Computed values

K$_{2}$MgZnSTe$_{2}$ (space group Cm) by r²SCAN => mean first-shell distance ⟨R⟩ for the Mg site 2.367 angstrom